| compound | case | functional | remark | result |
|---|---|---|---|---|
| In-Ga-O in the amorphous phase (In:Ga at. ratio 1:2) | In atom (bonded to 5 O at 2.05 to 2.16 Å), defect-free, quenched sample 6 | HSE06 on r²SCAN geometries | such values missed their lab check, which had only other elements; a learned potential made the glass | nuclear quadrupole interaction constant C_Q(¹¹⁵In) 84 MHz |
| In-Ga-O in the amorphous phase (In:Ga at. ratio 3:1) | In atom (bonded to 6 O; 3.61 Å from the defect) at interstitial H (charge -1; as H on metal; nearest metals In at 1.8 Å, In at 1.9 Å, Ga at 2.8 Å, In at 3.1 Å and In at 3.4 Å) | r2SCAN | such values missed their lab check, which had only other elements; a learned potential made the glass; usually not the lowest form at this charge | nuclear quadrupole interaction constant C_Q(¹¹⁵In) -379 MHz; η (EFG) 0.54 |
| amorphous In-Ga-Zn oxide (In:Ga:Zn = 3:2:1) | In atom (bonded to 6 O; 3.15 Å from the defect) at interstitial H (charge +1; as a hydroxyl; nearest metals Ga at 2.4 Å, In at 2.6 Å, Ga at 2.7 Å, Ga at 2.7 Å and In at 3.2 Å) | LAK on r²SCAN geometries | such values missed their lab check, which had only other elements; a learned potential made the glass | nuclear quadrupole interaction constant C_Q(¹¹⁵In) 214 MHz |
| amorphous In-Ga-Zn oxide (In:Ga:Zn = 5:1:6) | In atom (bonded to 5 O at 2.12 to 2.34 Å), defect-free, quenched sample 6 | r2SCAN | such values missed their lab check, which had only other elements; a learned potential made the glass | nuclear quadrupole interaction constant C_Q(¹¹⁵In) 246 MHz; η (EFG) 0.43 |
| In-Zn-O in the amorphous phase (In:Zn at. ratio 5:1) | In atom (bonded to 6 O; to 5 O without the defect; 2.77 Å from the defect) at interstitial H (charge -1; as a hydroxyl; nearest metals Zn at 2.6 Å, In at 2.6 Å, In at 2.7 Å, In at 2.8 Å and In at 2.8 Å) | r2SCAN | such values missed their lab check, which had only other elements; a learned potential made the glass; it may ionize in a larger cell; metals trap two of the electrons, and in HSE06 such forms are almost never as stable as charge +1; includes a lasting rearrangement of the glass | nuclear quadrupole interaction constant C_Q(¹¹⁵In) 207 MHz; η (EFG) 0.10 |
| amorphous mixed oxide of indium, gallium and zinc in the atomic proportions 1:2:1 | In atom (bonded to 6 O; 3.00 Å from the defect) at interstitial H (charge +1; as a hydroxyl; nearest metals Ga at 2.5 Å, Ga at 2.5 Å, Zn at 2.9 Å, In at 3.0 Å and In at 3.9 Å) | r2SCAN | such values missed their lab check, which had only other elements; a learned potential made the glass | nuclear quadrupole interaction constant C_Q(¹¹⁵In) 217 MHz; η (EFG) 0.66 |
| amorphous In-Ga-Zn oxide (In:Ga:Zn = 4:1:1) | In atom (bonded to 6 O; 3.91 Å from the defect) at an O vacancy holding one H (charge -1; as H on metal; the missing O was bonded to 2 In, 1 Ga and 1 Zn; nearest metals In at 1.7 Å, Ga at 1.8 Å, Zn at 2.3 Å, In at 2.5 Å and Zn at 3.8 Å) | HSE06 on r²SCAN geometries | such values missed their lab check, which had only other elements; a learned potential made the glass; metals trap two of the electrons, and in HSE06 such forms are almost never as stable as charge +1 | nuclear quadrupole interaction constant C_Q(¹¹⁵In) -98 MHz |
| amorphous mixed oxide of indium, gallium and zinc in the atomic proportions 2:3:1 | In atom (bonded to 5 O; 3.95 Å from the defect) at interstitial H (charge +1; as a hydroxyl; nearest metals Ga at 2.4 Å, Ga at 2.6 Å, In at 2.7 Å, Ga at 2.8 Å and Ga at 3.0 Å) | LAK on r²SCAN geometries | such values missed their lab check, which had only other elements; a learned potential made the glass | nuclear quadrupole interaction constant C_Q(¹¹⁵In) 162 MHz |